Calculated properties

SrCaAu4Sn2 (R-3m), Sn-119 Mossbauer data
functional: DFT-r2SCAN
Sn Mössbauer isomer shift with respect to CaSnO3 or SnO2: 2.27 mm/s
quadrupole splitting ΔEQ of Sn: -0.18 mm/s
principal EFG component Vzz at the Sn site: 2.20 ×10²¹ V/m²
asymmetry parameter η of the Sn EFG tensor: 0.00

Co2Ni6Ir (C2/m)
functional: DFT-r2SCAN
formation energy per atom: 0.01 eV per atom

Ca2Ni2P (C2/c)
functional: DFT-r2SCAN
number of electrons in occupied 3d states per Ni atom: 9.0
band center ε_3d − EF of occupied Ni states: -2.00 eV
number of electrons in occupied 3p states per P atom: 4.4
band center ε_3p − EF of occupied P states: -4.28 eV

Sr4CaMg5 (P4/mmm)
functional: DFT-r2SCAN
ħω_p (intraband, unscreened): 4.64 eV
lowest of the three principal unscreened plasma energies: 4.54 eV
energy of the lowest plasmon mode: 9.31 eV
Q_LSP (−ε′/ε″) at 633 nm: 0.42
total solar absorptance of an opaque surface: 34 %
T_vis of a 10 nm film: 38 %